compound & symmetry & theory & real part of the dielectric function at 633 nm & imaginary part of the dielectric constant at a wavelength of 633 nm \\
\hline
Ca3Ru2Ge7 & Cmmm & DFT (r2SCAN) & -2.6 & 15 \\